PBEsol+U gives the (100) surface of PbFCl-type CeOCl (P4/nmm) (4.0 Å film) an E_vac − E_CBM of 2.16 eV. MS1 gives a neutral vacancy on the tellurium sublattice (site 2 of 9) in a sheet of InBi3Sb2Te9 (supercell of 30 atoms) (remark: doubtful) an E_vac − E_CBM of 4.50 eV. r2SCAN+D3(BJ) predicts that a sheet of monoclinic Hg4TeSO8 (P2) (thickness 1 layer) has an E_vac − E_CBM of 4.54 eV. r2SCAN+D4 gives the (10-10) surface of trigonal CdCaCs2I6 (P-3m1) (7.1 Å thin film) an E_vac − E_CBM of 2.60 eV. HSE06+D3(BJ) predicts that a sheet of orthorhombic GaInS3 (Cmc21) (N = 2 layers) has an E_vac − E_CBM of 4.40 eV. HISS predicts that the (100) surface of CdHg4S2Se3 (Imm2) (8.5 Å film) has an E_vac − E_CBM of 4.54 eV. WC gives the (11-20) surface of trigonal ordered Al0.5Ga0.5N (P3m1) (7.9 Å thin film) an E_vac − E_CBM of 3.47 eV. DFT (LDA) gives the (010) surface of orthorhombic Al3Ga2PAs4 (Imm2) (8.0 Å thin film) an E_vac − E_CBM of 4.23 eV. HSE12s gives the (010) surface of Ge3Si (Pmm2) (19.5 Å film, hydrogen-capped) an E_vac − E_CBM of 3.59 eV. DFT-PBEsol predicts that the (100) surface of BaAl2Te4 (P4/nbm) (16.9 Å film) has an E_vac − E_CBM of 3.72 eV. hybrid DFT (HSE06) gives a neutral vacancy on the chlorine sublattice in a sheet of CoCl3 (cobalt(III) chloride) (supercell of 32 atoms) (remark: doubtful: the cell may not be fully relaxed) an E_vac − E_CBM of 5.82 eV. HSE06+D3 predicts that a sheet of 4H-silver iodide (N = 3 layers) has an E_vac − E_CBM of 3.57 eV.